First-principles data

Cl₆MoNb [C2] was studied in r²SCAN+U, where its ρ_calc equals 3.21 g/cm³ and its energy above the convex hull of competing phases equals 65 meV/atom.

Within r²SCAN+rVV10, strontium metavanadate (SrV₂O₆) [C2/m] is found to have a Debye-averaged speed of sound of 2.16 km s⁻¹, a longitudinal sound velocity along the fastest direction of 6.88 km s⁻¹, a slowest speed of sound in any crystal direction of 0.73 km s⁻¹, a polycrystalline acoustic impedance of 15.4 MRayl and a minimum lattice thermal conductivity at 300 K (Cahill model) of 0.79 W m⁻¹ K⁻¹.

AgAlC₆Cs₂ [Imm2] was studied in G0W0 from r²SCAN, where its smallest direct quasiparticle gap from G0W0 on top of r2SCAN equals 5.47 eV and its smallest vertical gap minus band gap by single-shot GW on r2SCAN orbitals equals 0.05 eV.

Fe₇Ge [Im3̄m] (double counting: fixed, kelvin: 1200) was studied in PBEsol+DMFT at 1200 K with a fixed double counting, paramagnetic, where its charge gap of the paramagnetic DMFT solution equals 0.0 eV, its largest screened local moment along one axis from paramagnetic DMFT equals 2.2 Bohr magnetons and its largest equal-time local moment ⟨m_z²⟩^(1/2) from dynamical mean-field theory (DMFT) equals 2.55 Bohr magnetons.

Within r2SCAN, N₂NaTa [R3̄m] (non-spin-polarized) is found to have an atomic volume of 11.9 Å^3/atom.

full-Heusler DyPbPd₂ was studied in r2SCAN, where its ρ_calc equals 12.14 g/cm³, its energy above the convex hull of competing phases equals 19 meV/atom and its D(EF) equals 0.47 per eV per atom.

Within r2SCAN, silver hexachlororhenate (Ag₂ReCl₆) [Fm3̄m] is found to have a calculated Eg (direct) of 1.54 eV.

Mn₃Pt₅Sb₅Ti₂ [Imm2] was studied in r2SCAN, where its maximum local moment m_max equals 4.30 Bohr magnetons, its saturation magnetisation μ_0M_s equals 0.54 T, its magnitude of the spin polarisation P at the Fermi energy equals 100 % and its energy advantage of parallel spin alignment over the best alternative arrangement equals 22 meV per magnetic atom.

Within r2SCAN, KNbO3 [P63/mmc] is found to have a magnetic moment of 0.00 μB per atom.

Within PBE, Cs2AgMnCl6 [I4/mmm] is found to have a maximum local moment m_max of 3.55 Bohr magnetons, a saturation magnetisation μ_0M_s of 0.16 T and an energy advantage of parallel spin alignment over the best alternative arrangement of 12 meV per magnetic atom.

Within r²SCAN+U, Mn₂O₆Ti [P4₂/mnm] is found to have a maximum local moment m_max of 2.53 Bohr magnetons, a saturation magnetisation μ_0M_s of 0.00 T and an energy advantage of parallel spin alignment over the best alternative arrangement of -14 meV per magnetic atom.

Within r2SCAN, O₁₂Re₂Y₅ [C2/m] is found to have a formation energy of -3.18 eV/atom.

Within r²SCAN+U, FeMnO₆Y₂ [P2₁/c] is found to have a ρ_calc of 5.65 g/cm³ and an energy above the convex hull of competing phases of 20 meV/atom.

cubic potassium cadmium fluoride [Pm3̄m] was studied in r2SCAN, where its ρ_calc equals 4.10 g/cm³, its energy above the convex hull of competing phases equals 27 meV/atom and its cohesive energy Ec equals 3.59 eV/atom.

Within r2SCAN, AgF₆Ti [P2₁/c] is found to have a ρ_calc of 4.17 g/cm³, an energy above the convex hull of competing phases of 69 meV/atom, a cohesive energy Ec of 4.30 eV/atom and a D(EF) of 0.19 per eV per atom.

Within r2SCAN, the (011) surface of YPd2 [Imma] is found to have a work function of 4.19 eV.

Within r²SCAN0, strontium magnesium fluoride (SrMgF₄) [Cmc2₁] is found to have a formation energy of -4.11 eV/atom.

Within r2SCAN, AsCoMn [P6₃/mmc] is found to have a maximum local moment m_max of 3.76 Bohr magnetons, a saturation magnetisation μ_0M_s of 1.41 T, a magnitude of the spin polarisation P at the Fermi energy of 8 % and an energy advantage of parallel spin alignment over the best alternative arrangement of 40 meV per magnetic atom.

Within r²SCAN+rVV10, Br₂I₂Se₃ [P1̄] is found to have an atomic volume of 34.8 Å^3/atom.

Within r²SCANh, vanadium monoxide (VO) [P6₃/mmc] is found to have a formation energy of -2.50 eV/atom. Experimentally, VO (face-centred cubic, Fm-3m) has a formation enthalpy of -431.8 kJ/mol (298 K).

Within r²SCAN+D4, Br₆H₆N₂Si₃ [P1] is found to have a calculated energy band gap of 4.43 eV.

ferruccite (sodium fluoroborate) [Cmcm] was studied in DD-r²SCANH, where its calculated energy band gap equals 15.31 eV.

B₆HfW₂ [P6₃/mmc] was studied in r2SCAN, where its atomic volume equals 9.4 Å^3/atom.

Within HSE06, O₃PtSr [P6₃/mmc] is found to have a calculated Eg (direct) of 3.86 eV, a ρ_calc of 7.82 g/cm³ and an energy above the convex hull of competing phases of 106 meV/atom.